1. TaWCo4 (P63mc): PET-OMat-S (machine-learned potential) elastic stiffness c44 76.81 GPa, isotropic Poisson ratio (VRH) 0.306, polycrystalline longitudinal sound velocity 5.174 km s⁻¹, transverse sound velocity vt of the polycrystalline aggregate 2.735 km s⁻¹, Debye temperature (elastic) 394.0 K
2. KNaTa2O6 (P4/mmm): SevenNet-0 (machine-learned potential) elastic stiffness c44 80.22 GPa, frequency of the highest optical mode at Γ in the computed cell 880.1 1/cm, isotropic Poisson ratio (VRH) 0.262, polycrystalline longitudinal sound velocity 7.034 km s⁻¹, transverse sound velocity vt of the polycrystalline aggregate 3.994 km s⁻¹, Debye temperature (elastic) 564.2 K